First-principles data

LiMnAu4Zn2 (space group P4/mmm) by PET-OMat-S (machine-learned potential) (remark: not the ground state) => C44 51.67 GPa, Poisson's ratio from the Hill-averaged bulk and shear moduli 0.412, aggregate compressional wave velocity V_P 3.067 km/s, S-wave velocity of the polycrystalline material 1.184 km/s, Debye characteristic temperature from elastic data 158.7 K
SiSb4Se7 (space group P-3m1) by rVV10 => C44 27.25 GPa, Poisson's ratio from the Hill-averaged bulk and shear moduli 0.244
Ru3ZnSi2 (space group P4/mmm) by PET-OMat-S (machine-learned potential) => C44 80.48 GPa, Poisson's ratio from the Hill-averaged bulk and shear moduli 0.306, aggregate compressional wave velocity V_P 6.101 km/s, S-wave velocity of the polycrystalline material 3.227 km/s, Debye characteristic temperature from elastic data 456.3 K
HfCo5 (space group F-43m) by r2SCAN meta-GGA => C44 99.54 GPa, largest atomic spin magnetic moment 1.878 μ_B, Poisson's ratio from the Hill-averaged bulk and shear moduli 0.336, aggregate compressional wave velocity V_P 5.109 km/s, S-wave velocity of the polycrystalline material 2.542 km/s, Debye characteristic temperature from elastic data 366.1 K
Zr2Ir2SnAl (space group P-6m2) by PET-OMAD-S (machine-learned potential) => C44 26.00 GPa, Poisson's ratio from the Hill-averaged bulk and shear moduli 0.393, aggregate compressional wave velocity V_P 4.328 km/s, S-wave velocity of the polycrystalline material 1.820 km/s, Debye characteristic temperature from elastic data 236.4 K
Co2TiCu2 (space group R-3m) by EAM (force field) => C44 38.34 GPa, Poisson's ratio from the Hill-averaged bulk and shear moduli 0.365, aggregate compressional wave velocity V_P 4.882 km/s, S-wave velocity of the polycrystalline material 2.251 km/s, Debye characteristic temperature from elastic data 322.0 K
Y4Ag3Hg (space group P4/mmm) by PET-MAD-S 1.6 (machine-learned potential) => C44 33.95 GPa, Poisson's ratio from the Hill-averaged bulk and shear moduli 0.311, aggregate compressional wave velocity V_P 3.699 km/s, S-wave velocity of the polycrystalline material 1.935 km/s, Debye characteristic temperature from elastic data 222.3 K
Sc2SnN (space group P63/mmc) by PET-MAD-S 1.6 (machine-learned potential) => C44 83.51 GPa, Poisson's ratio from the Hill-averaged bulk and shear moduli 0.196, aggregate compressional wave velocity V_P 6.266 km/s, S-wave velocity of the polycrystalline material 3.852 km/s, Debye characteristic temperature from elastic data 495.5 K
Fe4CoZn5 (space group P4/mmm) by SevenNet-l3i5 (machine-learned potential) => C44 75.36 GPa, Poisson's ratio from the Hill-averaged bulk and shear moduli 0.354, aggregate compressional wave velocity V_P 5.299 km/s, S-wave velocity of the polycrystalline material 2.521 km/s, Debye characteristic temperature from elastic data 362.4 K
SnSi5 (space group R32) by GFN1-xTB (tight binding) => C44 30.72 GPa, Poisson's ratio from the Hill-averaged bulk and shear moduli 0.294, theoretical Vickers hardness (H_v, empirical model) 5.900 GPa, aggregate compressional wave velocity V_P 6.582 km/s, S-wave velocity of the polycrystalline material 3.552 km/s, Debye characteristic temperature from elastic data 414.1 K
YAgCuGa (space group F-43m) by DFT (PBEsol) => C44 5.70 GPa, Poisson's ratio from the Hill-averaged bulk and shear moduli 0.458, aggregate compressional wave velocity V_P 3.718 km/s
AgCdSbS4 (space group I-4) by PET-OMat-S+D3(BJ) (machine-learned potential) => C44 16.96 GPa, Poisson's ratio from the Hill-averaged bulk and shear moduli 0.348, aggregate compressional wave velocity V_P 2.868 km/s, S-wave velocity of the polycrystalline material 1.385 km/s, Debye characteristic temperature from elastic data 157.4 K